Q: What does DFT (r2SCAN) give for ordered Cs0.5Rb0.5H [P4/mmm, #123]?
A: The ρ is 3.61 g/cm^3, the E_hull (compound itself excluded from the hull) is 32 meV per atom and the cohesive energy Ec is 1.75 eV atom⁻¹.

Task: estimate the optB86b-vdW result for Bi2TeI [R-3m, #166].
Answer: ρ 7.46 g/cm^3, E_hull (compound itself excluded from the hull) 8 meV per atom and density of states at the Fermi level 0.02 per eV per atom

Q: What does r2SCAN+rVV10 give for Cs2Cu3Se3 [Cm, #8]?
A: The ρ is 5.56 g/cm^3, the E_hull (compound itself excluded from the hull) is 47 meV per atom, the cohesive energy Ec is 3.44 eV atom⁻¹ and the density of states at the Fermi level is 0.42 per eV per atom.

Q: What does DFT (r2SCAN) give for BaPt2Al2 [P4/nmm, #129]?
A: The ρ is 9.18 g/cm^3, the E_hull (compound itself excluded from the hull) is 63 meV per atom, the cohesive energy Ec is 5.08 eV atom⁻¹ and the density of states at the Fermi level is 0.51 per eV per atom.

Task: estimate the r2SCAN+rVV10 result for WReTe2 [Pm].
Answer: ρ 9.62 g/cm^3, cohesive energy Ec 5.41 eV atom⁻¹ and density of states at the Fermi level 0.20 per eV per atom

Task: estimate the DFT (r2SCAN) result for TlPb6S7 [R-3, #148].
Answer: ρ 7.44 g/cm^3, E_hull (compound itself excluded from the hull) 17 meV per atom and cohesive energy Ec 3.43 eV atom⁻¹

Q: What does DFT (PBE) give for B2 VRu?
A: The ρ is 9.28 g/cm^3, the E_hull (compound itself excluded from the hull) is -11 meV per atom, the cohesive energy Ec is 6.30 eV atom⁻¹ and the density of states at the Fermi level is 1.43 per eV per atom.

Q: What does DFT (r2SCAN) give for Tl2YSbS4 [R-3m, #166]?
A: The ρ is 5.94 g/cm^3, the E_hull (compound itself excluded from the hull) is 30 meV per atom and the cohesive energy Ec is 3.88 eV atom⁻¹.